{"compound": "monoclinic Bi₃SbTe₆", "space_group": "Pm", "method": "GFN1-xTB (tight binding)", "volume [Å^3/atom]": 30.3}